First-principles data

compound  symmetry  case  theory  remark  work function [eV]
BaMnRhP2  I-4m2, #119  (100) facet, 3.9 Å thick  HISS  doubtful  4.13
Ti3Nb2C4  C2/m, #12  (001) facet, 13.1 Å thick  HSE06  -  3.36
Hf2IrSi2  -  (100)-oriented film, approximately 8 Å thick, indexed in the ordered unit cell, with Ru on the outermost Ir sites  r²SCAN  -  4.35
Zr8Sn  -  (110)-oriented film, ~14 Å thick ({100} of the parent cubic lattice), outermost Zr replaced by Hf  HSEsol  -  3.93
Nb6Mo5Cu  Immm, #71  (001) facet, 6.7 Å thick  r²SCAN+SOC  -  4.86
Zn2In2S5  -  neutral Zn vacancy (site 1 of 2) in a sheet, periodic cell with 36 atoms  AM05  doubtful  6.17
Mg4IrCu2  R-3m, #166  (0001) facet, 21.1 Å thick  r²SCAN  -  3.34
Nb2WMo2S10  -  Re-on-Mo substitution (site 2 of 2) in a sheet, 1 out of 4  r²SCAN+D3(BJ)-ATM  -  5.98